crystal, space group, theory, result
CaFeO2Cl, C2/m, DFT-r2SCAN, computed min. direct gap 1.75 eV
As2 Be3, #115, DFT-PBE, computed min. direct gap 0.54 eV
PdICl, P-1, DFT-HSE06, computed min. direct gap 1.95 eV
Cu1 O6 Ra2 Te1, #139, DFT-r2SCAN, computed min. direct gap 1.23 eV
Bi2 Mg1 O6 Ti1, #8, DFT-HSE06, computed min. direct gap 3.71 eV
O3-LiCoO₂, -, DFT-PBE, computed min. direct gap 1.08 eV
Al2 Ca1 O6 Th1, #155, DFT-HSE06, computed min. direct gap 6.76 eV; density 6.75 g/cm^3; E_hull (compound itself excluded from the hull) 47 meV atom⁻¹
Ga2 Pt1 Te4, #164, DFT-HSE06, computed min. direct gap 1.13 eV